DFT results

Task: estimate the r²SCAN+rVV10 result for CaKPSe4 in No. 11.
Answer: distance to the next valence band 0.07 eV

Task: estimate the DFT-r2SCAN result for Y6NiS5 in C2/m.
Answer: field gradient Vzz (Ni) 1.77 ×10²¹ V/m², field gradient's asymmetry (Ni) 0.95, quadrupole coupling size (Ni) 6.94 MHz and highest NQR line (Ni) 3.96 MHz